orthorhombic NiSi [Pnma, No. 62], aluminum–nitrogen pair, where aluminum replaces silicon and nitrogen is displaced from the center of a vacant nickel site,, MnP type structure, 96-site supercell, 1.90 Å apart, on lattice sites 2.26 Å apart, sharing 1 host neighbour, N beside 2 Si and 1 Ni | r2SCAN | change in the relaxation volume on pairing -0.2 Å³ | largest displacement of a host atom 0.27 Å | Bader charge of Al 1.98 e | shortest Al-Ni distance 2.39 Å | displacement of Al off the lattice site 0.39 Å | Bader charge of N -2.17 e
CuAl2 [I4/mcm], Cl-O pair (Cl off-centre on a vacant Al site and interstitial O), θ phase structure, 96-site supercell, 2.93 Å apart, sharing 2 host neighbours, Cl beside 3 Al and 2 Cu, O beside 4 Al | r2SCAN | change in the relaxation volume on pairing -4.0 Å³ | largest displacement of a host atom 0.32 Å | Bader charge of Cl -1.01 e | shortest Cl-Al distance 2.41 Å | displacement of Cl off the lattice site 1.09 Å | Bader charge of O -1.80 e
cubic Mo [Im-3m, No. 229], Ru_Mo-C_i pair, 108-site supercell, 3.56 Å apart, sharing 2 host neighbours, C beside 6 Mo | r2SCAN | change in the relaxation volume on pairing 0.0 Å³ | largest displacement of a host atom 0.38 Å | Bader charge of Ru -0.82 e | shortest Ru-Mo distance 2.71 Å | displacement of Ru off the lattice site 0.05 Å | Bader charge of C -1.49 e
cubic Cu [Fm-3m, No. 225], substitutional Zn-F pair (both on Cu sites), 108-site supercell, 4.33 Å apart, on lattice sites 4.37 Å apart, sharing 1 host neighbour | r2SCAN | change in the relaxation volume on pairing -0.1 Å³ | largest displacement of a host atom 0.07 Å | Bader charge of Zn 0.28 e | shortest Zn-Cu distance 2.52 Å | displacement of Zn off the lattice site 0.01 Å | Bader charge of F -0.75 e
hexagonal Ru [P6₃/mmc, No. 194], N-O interstitial pair, 96-site supercell, 3.16 Å apart, sharing 1 host neighbour, N beside 6 Ru, O beside 4 Ru | r2SCAN | change in the relaxation volume on pairing 0.4 Å³ | largest displacement of a host atom 0.38 Å | Bader charge of N -1.08 e | shortest N-Ru distance 1.94 Å | Bader charge of O -0.96 e | shortest O-Ru distance 1.87 Å